Computed values

formula; space group; system; functional; remark; overall reaction energy per atom removed [eV]
a-HfOF₂; -; reaction Hf* + 4 F* + 2 Sn(acac)2(g) → Hf vacancy + HfF2(acac)2(g) + 2 SnF(acac)(g) at a top Hf atom (originally bonded to 6 F), cell area 1.39 nm²; ωB97M-V//r2SCAN+rVV10; "r2SCAN+rVV10 missed its lab check on which materials etch; one site of one small amorphous model"; 2.01
LaCl₃(101̄0) surface; -; reaction La* + 3 Cl* + H2O(g) → La vacancy + LaCl2(OH)(g) + HCl(g) at a top La atom (originally bonded to 8 Cl), cell area 1.96 nm²; rev-vdW-DF2//r2SCAN+rVV10; r2SCAN+rVV10 missed its lab check on which materials etch; 4.97
ScF₃(100) (5-fold-coordinated site); -; reaction Sc* + 3 F* + 3 CF3COOH(g) → Sc vacancy + Sc(CF3COO)3(g) + 3 HF(g) at a top Sc atom (originally bonded to 5 F), cell area 1.62 nm²; HSE06-D3(BJ)//r2SCAN+rVV10; "r2SCAN+rVV10 missed its lab check on which materials etch; includes a rearrangement of the surface; the vacancy's form may be peculiar to r2SCAN+rVV10"; 5.45
ZnF₂ (bulk); P42/mnm; etch reaction ZnF2(s) + 2 THF(g) → ZnF2(THF)2(g); ωB97M-V//r2SCAN+rVV10; only r2SCAN+rVV10 has a lab check's verdict; 1.06
Fe(s); Im-3m; etch reaction Fe(s) + 2 HCl(g) + 2 N2H4(g) → FeCl2(N2H4)2(g) + H2(g); RPBE//r2SCAN+rVV10; only r2SCAN+rVV10 has a lab check's verdict; -1.11
bulk MnCl2; R-3m; etch reaction MnCl2(s) + PEt3(g) → MnCl2(PEt3)(g); RPBE//r2SCAN+rVV10; only r2SCAN+rVV10 has a lab check's verdict; -0.01
β-ZrF4(100) with one added ZrF4 unit; -; reaction Zr* + 4 F* + 2 HCOOH(g) → ZrF2(HCOO)2(g) + 2 HF(g) at the added Zr atom (originally bonded to 6 F), 1.54 nm² cell; r2SCAN+rVV10; this method missed its lab check on which materials etch; 2.42
BaF₂ (bulk); Fm-3m; etch reaction BaF2(s) + 2 NH3(g) → BaF2(NH3)2(g); ωB97M-V//r2SCAN+rVV10; only r2SCAN+rVV10 has a lab check's verdict; 2.78
a-HfF₄; -; reaction Hf* + 4 F* + 4 HNMe2(g) → Hf vacancy + Hf(NMe2)4(g) + 4 HF(g) at a top Hf atom (originally bonded to 6 F), cell area 1.39 nm²; r2SCAN+rVV10; "this method missed its lab check on which materials etch; one site of one small amorphous model"; 7.77
LiF(100) surface; -; reaction Li* + F* + 2 PEt3(g) → Li vacancy + LiF(PEt3)2(g) at a top Li atom (originally bonded to 5 F), cell area 1.18 nm²; RPBE//r2SCAN+rVV10; not checked against measurements; 2.30
PdCl₂ (bulk); Pnnm; etch reaction PdCl2(s) + HBr(g) → PdClBr(g) + HCl(g); rev-vdW-DF2//r2SCAN+rVV10; "only r2SCAN+rVV10 has a lab check's verdict; another spin state is close in energy"; 2.39
α-AlF₃(011̄2) with one extra AlF₃ formula unit; -; reaction Al* + 3 F* + 2 THF(g) → AlF3(THF)2(g) at the added Al atom (originally bonded to 5 F), cell area 1.92 nm²; RPBE//r2SCAN+rVV10; not checked against measurements; 0.41
MgF₂(110) surface; -; reaction Mg* + 2 F* + CH3SH(g) → Mg vacancy + MgF(SCH3)(g) + HF(g) at a top Mg atom (originally bonded to 5 F), cell area 1.58 nm²; r2SCAN+rVV10; this method missed its lab check on which materials etch; 6.91
bulk LaF3; P-3c1; etch reaction LaF3(s) + 3 Hdmae(g) → La(dmae)3(g) + 3 HF(g) (dmae = 2-dimethylaminoethoxide); r2SCAN+rVV10; -; 5.14
fluorinated m-ZrO₂(1̄11), F areal density 18.0 × 10¹⁴ cm⁻²; -; "reaction Zr* + 4 F* + 3 H2(g) → Zr vacancy + ZrH3F(g) + 3 HF(g) at a top Zr atom (originally bonded to 6 F; already out on the surface, 6.4 Å from its lattice site), with surface reconstruction, 1.33 nm² surface cell"; RPBE//r2SCAN+rVV10; "r2SCAN+rVV10 missed its lab check on which materials etch; the surface has many rebuilt forms, and lower ones may exist; the surface is metastable, as it has a lower form"; 7.58
bare CaO(100); -; reaction Ca* + 2 HCl(g) + pyridine(g) → Ca vacancy holding 2 H + CaCl2(py)(g) (py = pyridine) at a top Ca atom (originally bonded to 5 O), 1.37 nm² cell; r2SCAN+rVV10; not checked against measurements; -1.13
SnF4(001); -; reaction Sn* + 4 F* + Hacnac(g) → Sn vacancy + SnF3(acnac)(g) + HF(g) (acnac = 4-iminopent-2-en-2-olate) at a top Sn atom (originally bonded to 6 F), 1.65 nm² cell; r2SCAN+rVV10; this method missed its lab check on which materials etch; 3.86
F-terminated α-Al₂O₃(0001) (10.2 F/nm²); -; reaction Al* + 3 F* + 2 N2H4(g) → Al vacancy + AlF3(N2H4)2(g) at a top Al atom (originally bonded to 3 F and 3 O), with surface reconstruction, 1.37 nm² surface cell; RPBE//r2SCAN+rVV10; "not checked against measurements; the surface has many rebuilt forms, and lower ones may exist"; 0.66
GaF₃ (bulk); R-3c; etch reaction GaF3(s) + 2 CO(g) → GaF3(CO)2(g); ωB97M-V//r2SCAN+rVV10; only r2SCAN+rVV10 has a lab check's verdict; 1.92
β-PbF₂ (111) surface; -; reaction Pb* + 2 F* + 2 Sn(acac)2(g) → Pb vacancy + Pb(acac)2(g) + 2 SnF(acac)(g) at a top Pb atom (originally bonded to 7 F), cell area 1.35 nm²; RPBE//r2SCAN+rVV10; "r2SCAN+rVV10 missed its lab check on which materials etch; may include a rearrangement of the surface; the vacancy's form may be peculiar to r2SCAN+rVV10"; 2.09
a-ZrF₄; -; reaction Zr* + 4 F* + 2 SiI4(g) → Zr vacancy + ZrF2I2(g) + 2 SiFI3(g) at a top Zr atom (originally bonded to 6 F), cell area 1.39 nm²; HSE06-D3(BJ)//r2SCAN+rVV10; "r2SCAN+rVV10 missed its lab check on which materials etch; one site of one small amorphous model"; 2.43
surface-fluorinated bixbyite In₂O₃(111) (F coverage: 3.4 atoms/nm²); -; reaction In* + 3 F* + 2 iPrOH(g) → In vacancy + InF(OiPr)2(g) + 2 HF(g) at a top In atom (originally bonded to 3 O and 3 F), cell area 1.78 nm²; r2SCAN+rVV10; this method missed its lab check on which materials etch; 7.06
CuCl₂ (bulk); C2/m; etch reaction CuCl2(s) + CNCH3(g) → CuCl2(CNCH3)(g); rev-vdW-DF2//r2SCAN+rVV10; only r2SCAN+rVV10 has a lab check's verdict; 0.35
(010) YF₃ with one additional YF₃ unit; -; reaction Y* + 3 F* + 3 Hacac(g) → Y(acac)3(g) + 3 HF(g) at the added Y atom (originally bonded to 6 F), cell area 1.66 nm²; ωB97M-V//r2SCAN+rVV10; r2SCAN+rVV10 missed its lab check on which materials etch; 1.79
FeF₃ (bulk); R-3c; etch reaction FeF3(s) + 2 Hhfac(g) → FeF(hfac)2(g) + 2 HF(g); r2SCAN+rVV10; -; 1.72
SrF₂ (bulk); Fm-3m; etch reaction SrF2(s) + 2 PEt3(g) → SrF2(PEt3)2(g); r2SCAN+rVV10; -; 3.04
NiF₂(110) surface; -; reaction Ni* + 2 F* + C2H6(g) → Ni vacancy + NiF(C2H5)(g) + HF(g) at a top Ni atom (originally bonded to 5 F), cell area 1.20 nm²; ωB97M-V//r2SCAN+rVV10; "r2SCAN+rVV10 missed its lab check on which materials etch; another spin state is close in energy"; 7.11
MgCl2(10-14); -; reaction Mg* + 2 Cl* + CH3COOH(g) → Mg vacancy + MgCl(CH3COO)(g) + HCl(g) at a top Mg atom (originally bonded to 5 Cl), 1.56 nm² cell; r2SCAN+rVV10; this method missed its lab check on which materials etch; 3.11
bare TiO₂ anatase (101); -; reaction Ti* + 4 CF3COOH(g) → Ti vacancy holding 4 H + Ti(CF3COO)4(g) at a top Ti atom (originally bonded to 5 O), cell area 1.55 nm²; rev-vdW-DF2//r2SCAN+rVV10; "r2SCAN+rVV10 missed its lab check on which materials etch; the last uptake includes an O atom's return to its site"; -0.50
bare (010) surface of β-Ga₂O₃; -; reaction Ga* + 3 HCl(g) + N2H4(g) → Ga vacancy holding 3 H + GaCl3(N2H4)(g) at a top Ga atom (originally bonded to 3 O), cell area 1.37 nm²; RPBE//r2SCAN+rVV10; "not checked against measurements; the surface is metastable, as it has a lower form"; -4.99
amorphous SiO2 with 1.4 free OH per nm²; -; reaction Si* + 4 Hacac(g) → Si vacancy holding 4 H + Si(acac)4(g) at a top Si atom (originally bonded to 4 O), 1.45 nm² cell; ωB97M-V//r2SCAN+rVV10; "r2SCAN+rVV10 missed its lab check on which materials etch; a state may be metastable; another Si also takes a fifth neighbour, which the equation doesn't show; one patch of a glass that a learned potential made; the site is in a strained three-membered ring; the surface is metastable, as it has a lower form"; -1.64
bulk ZnCl2; Pna21; etch reaction ZnCl2(s) + 2 H(Me2amd)(g) → Zn(Me2amd)2(g) + 2 HCl(g) (Me2amd = N,N'-dimethylacetamidinate); RPBE//r2SCAN+rVV10; only r2SCAN+rVV10 has a lab check's verdict; 1.99